Relaxed structures from a DFT study of Zr on La's site next to interstitial H in La2O3 (P-3m1)

They can include metastable forms, forms that only their symmetry keeps from distorting, and reference structures, such as a clean host or a free molecule. Many lattices were held, and may come from another functional. Learned potentials proposed many of the starting structures, and made any amorphous part.

A supercell with the defect (1 H, 27 La, 42 O and 1 Zr atoms), relaxed in r2SCAN:
71
Lattice="9.8381 -3.408 0 1.9676 -10.224 -6.127 -1.9676 10.224 -6.127" pbc="T T T"
La 6.038 -1.241 -10.787
La 7.768 -4.674 -10.691
La 1.976 -1.065 -10.679
La 0.081 2.25 -10.683
O 5.927 1.07 -10.215
O 9.875 -5.606 -10.089
O 7.972 -2.351 -10.128
O 3.959 -2.201 -10.121
O 2.027 1.141 -9.916
H 7.739 -6.904 -9.057
O 5.986 -1.187 -8.417
O 7.886 2.311 -8.351
O 7.709 -4.506 -8.315
O 9.889 -8.055 -8.207
O 3.936 -4.573 -8.214
O 0.036 2.282 -8.171
O 3.995 2.307 -8.204
O 1.94 -1.152 -8.143
La 7.759 -8.976 -7.725
La 5.891 -5.86 -7.745
La 2.003 -5.777 -7.668
La 9.695 -5.708 -7.684
La 3.987 -2.242 -7.66
La 5.954 1.073 -7.682
La 0.045 4.606 -7.651
La 7.9 -2.305 -7.638
La 3.87 4.63 -7.642
La 2.03 1.149 -7.536
O 5.493 -10.02 -6.256
O 4.227 -0.125 -6.282
O 1.943 3.773 -6.269
O -0.006 7.001 -6.254
O 2.339 -9.996 -6.215
O 3.952 -7.27 -6.23
O 7.731 -6.856 -6.187
O 9.535 -3.606 -6.165
O 10.091 -10.363 -6.138
O 7.832 0.033 -6.116
O 1.964 -3.438 -6.01
O 5.877 -3.315 -6.003
O 5.961 3.405 -6.032
O 3.963 6.783 -6.037
O 1.964 1.17 -4.957
La 9.899 -7.974 -4.654
La 1.88 -1.139 -4.747
La -0.024 2.32 -4.713
La 4.002 2.276 -4.683
La 5.9 -7.959 -4.57
La 7.828 -4.519 -4.617
La 3.926 -4.394 -4.617
La 5.911 -1.158 -4.632
La 1.923 5.733 -4.646
La 7.765 2.308 -4.55
O 2.037 -5.681 -3.959
O 5.83 -5.671 -3.968
O 9.813 -5.696 -3.963
O 5.881 1.04 -3.95
O 3.776 4.525 -4
O -0.039 4.555 -3.966
O 3.857 -2.152 -3.934
O 7.912 -2.228 -3.895
O 1.89 -0.755 -2.32
O 3.538 2.013 -2.333
O 0.319 2.104 -2.306
O 3.932 -4.359 -2.227
O 7.898 -4.505 -2.097
O 5.908 -1.108 -2.002
La 9.879 -5.647 -1.555
La 3.83 -2.109 -1.551
La 7.964 -2.223 -1.517
Zr 1.93 1.12 -1.313

A supercell with the defect (1 H, 27 La, 42 O and 1 Zr atoms), relaxed in HSE06:
71
Lattice="9.8381 -3.408 0 1.9676 -10.224 -6.127 -1.9676 10.224 -6.127" pbc="T T T"
La 6.055 -1.272 -10.764
La 7.748 -4.694 -10.667
La 1.972 -1.075 -10.671
La 0.09 2.242 -10.673
O 5.934 1.052 -10.219
O 9.873 -5.612 -10.076
O 7.991 -2.363 -10.104
O 3.961 -2.199 -10.112
O 2.041 1.129 -9.919
H 7.74 -6.908 -9.069
O 5.997 -1.205 -8.415
O 7.692 -4.519 -8.306
O 7.891 2.304 -8.34
O 9.877 -8.065 -8.198
O 3.927 -4.575 -8.192
O 4.005 2.307 -8.204
O 1.94 -1.161 -8.128
O 0.051 2.273 -8.145
La 7.743 -8.978 -7.729
La 5.879 -5.88 -7.744
La 1.995 -5.788 -7.678
La 9.676 -5.715 -7.685
La 3.994 -2.24 -7.661
La 5.957 1.054 -7.688
La 0.06 4.606 -7.654
La 7.913 -2.32 -7.638
La 3.862 4.634 -7.65
La 2.05 1.137 -7.547
O 5.472 -10.025 -6.275
O 4.256 -0.132 -6.302
O 1.949 3.826 -6.272
O -0.001 7.044 -6.275
O 2.358 -9.985 -6.21
O 3.946 -7.296 -6.234
O 7.696 -6.883 -6.207
O 9.495 -3.657 -6.156
O 10.144 -10.402 -6.137
O 7.825 0.016 -6.105
O 1.945 -3.438 -5.961
O 5.865 -3.295 -5.971
O 5.95 3.395 -5.997
O 3.986 6.753 -5.98
O 1.948 1.17 -5.012
La 1.85 -1.146 -4.738
La -0.032 2.327 -4.704
La 3.996 2.268 -4.67
La 5.909 -7.965 -4.561
La 9.915 -7.982 -4.627
La 7.816 -4.513 -4.6
La 3.921 -4.373 -4.598
La 5.909 -1.16 -4.631
La 1.932 5.729 -4.632
La 7.741 2.305 -4.527
O 5.821 -5.677 -3.97
O 9.795 -5.71 -3.951
O 3.76 4.503 -3.977
O -0.044 4.558 -3.968
O 2.045 -5.69 -3.94
O 7.912 -2.226 -3.892
O 3.843 -2.132 -3.934
O 5.867 1.034 -3.941
O 1.867 -0.755 -2.33
O 3.533 2.006 -2.336
O 0.317 2.107 -2.317
O 3.937 -4.342 -2.231
O 7.894 -4.503 -2.088
O 5.906 -1.115 -1.976
La 9.875 -5.653 -1.56
La 3.804 -2.086 -1.566
La 7.97 -2.218 -1.523
Zr 1.923 1.119 -1.292

A supercell with the defect (1 H, 27 La, 42 O and 1 Zr atoms), relaxed in PBEsol:
71
Lattice="9.8381 -3.408 0 1.9676 -10.224 -6.127 -1.9676 10.224 -6.127" pbc="T T T"
La 6.054 -1.277 -10.763
La 7.745 -4.696 -10.668
La 1.972 -1.075 -10.674
La 0.09 2.245 -10.676
O 5.938 1.05 -10.21
O 9.871 -5.612 -10.073
O 7.991 -2.362 -10.097
O 3.96 -2.199 -10.102
O 2.04 1.129 -9.92
H 7.748 -6.905 -9.078
O 5.998 -1.21 -8.415
O 7.688 -4.522 -8.308
O 7.894 2.306 -8.335
O 9.875 -8.064 -8.206
O 3.925 -4.573 -8.197
O 0.053 2.277 -8.151
O 4.007 2.306 -8.213
O 1.938 -1.162 -8.135
La 7.743 -8.979 -7.729
La 5.877 -5.887 -7.742
La 1.995 -5.791 -7.684
La 9.67 -5.714 -7.684
La 3.992 -2.237 -7.66
La 5.958 1.049 -7.688
La 0.064 4.609 -7.651
La 7.918 -2.318 -7.638
La 2.053 1.136 -7.55
La 3.86 4.629 -7.649
O 5.466 -10.031 -6.273
O 4.259 -0.131 -6.316
O 1.954 3.829 -6.278
O 0.002 7.062 -6.285
O 2.354 -9.979 -6.214
O 3.954 -7.3 -6.234
O 7.689 -6.887 -6.218
O 9.491 -3.659 -6.162
O 10.161 -10.404 -6.137
O 7.818 0.002 -6.101
O 5.864 -3.294 -5.952
O 5.937 3.389 -5.98
O 3.974 6.744 -5.951
O 1.94 -3.431 -5.944
O 1.949 1.169 -5.023
La 1.847 -1.151 -4.743
La -0.036 2.33 -4.712
La 3.999 2.27 -4.674
La 5.91 -7.966 -4.564
La 9.917 -7.981 -4.623
La 7.81 -4.511 -4.6
La 3.922 -4.37 -4.6
La 5.913 -1.163 -4.631
La 1.937 5.733 -4.632
La 7.735 2.308 -4.526
O 5.821 -5.679 -3.964
O 3.759 4.498 -3.968
O -0.046 4.559 -3.97
O 2.044 -5.685 -3.932
O 9.79 -5.708 -3.947
O 7.916 -2.228 -3.89
O 3.842 -2.129 -3.935
O 5.867 1.034 -3.936
O 1.865 -0.764 -2.336
O 3.546 2.008 -2.339
O 0.311 2.114 -2.323
O 3.938 -4.341 -2.233
O 7.89 -4.502 -2.088
O 5.912 -1.119 -1.982
La 9.879 -5.648 -1.561
La 3.8 -2.083 -1.567
La 7.98 -2.215 -1.524
Zr 1.925 1.118 -1.295

A supercell with the defect (1 H, 27 La, 42 O and 1 Zr atoms), relaxed in RPBE:
71
Lattice="9.8381 -3.408 0 1.9676 -10.224 -6.127 -1.9676 10.224 -6.127" pbc="T T T"
La 6.035 -1.25 -10.789
La 7.763 -4.682 -10.691
La 1.974 -1.07 -10.675
La 0.08 2.247 -10.679
O 5.929 1.062 -10.222
O 9.874 -5.609 -10.085
O 7.974 -2.357 -10.131
O 3.956 -2.204 -10.117
O 2.03 1.136 -9.913
H 7.742 -6.909 -9.059
O 5.987 -1.194 -8.418
O 7.701 -4.51 -8.313
O 7.885 2.305 -8.341
O 9.888 -8.057 -8.198
O 3.934 -4.574 -8.2
O 0.037 2.276 -8.164
O 4 2.305 -8.199
O 1.937 -1.158 -8.132
La 7.76 -8.98 -7.716
La 5.888 -5.869 -7.738
La 2.003 -5.784 -7.663
La 9.686 -5.712 -7.681
La 3.987 -2.245 -7.656
La 5.955 1.063 -7.679
La 7.902 -2.309 -7.636
La 0.046 4.602 -7.644
La 3.865 4.627 -7.639
La 2.034 1.145 -7.535
O 4.237 -0.131 -6.285
O 1.94 3.777 -6.271
O -0.008 7.005 -6.253
O 2.333 -10.005 -6.206
O 5.498 -10.032 -6.247
O 3.952 -7.262 -6.221
O 7.723 -6.861 -6.19
O 9.522 -3.617 -6.161
O 10.102 -10.368 -6.138
O 7.832 0.02 -6.114
O 1.959 -3.443 -5.994
O 5.875 -3.317 -5.993
O 5.961 3.395 -6.019
O 3.957 6.773 -6.023
O 1.963 1.164 -4.957
La 1.872 -1.149 -4.743
La -0.027 2.318 -4.708
La 4.007 2.27 -4.675
La 5.903 -7.963 -4.566
La 9.902 -7.98 -4.649
La 7.823 -4.522 -4.611
La 3.924 -4.397 -4.617
La 5.911 -1.167 -4.631
La 1.922 5.73 -4.643
La 7.759 2.306 -4.543
O 2.038 -5.687 -3.953
O 5.828 -5.676 -3.967
O 9.805 -5.705 -3.958
O 3.769 4.514 -3.994
O -0.041 4.553 -3.966
O 3.855 -2.15 -3.933
O 7.911 -2.233 -3.887
O 5.882 1.029 -3.942
O 1.884 -0.762 -2.32
O 3.541 2.007 -2.33
O 0.317 2.104 -2.306
O 3.932 -4.359 -2.225
O 7.896 -4.51 -2.081
O 5.908 -1.115 -1.98
La 9.878 -5.654 -1.547
La 7.966 -2.226 -1.509
La 3.825 -2.111 -1.547
Zr 1.929 1.115 -1.301
